Computed values

r²SCAN+rVV10 gives a free-standing (111) film of 5 cation layers cut from monoclinic (P21/c) ZrO2 (with 1 × (O replaced by 2 F) on each face per 49 Å² cell) (remark: not checked against measurements) a longitudinal surface stress along the 7.33 Å edge of the surface cell (negative if compressive) of 3.93 N/m, a surface stress component perpendicular to the 7.33 Å axis (positive in tension) of 2.24 N/m and an absolute shear surface stress along the 7.33 Å lattice vector of 0.73 N/m.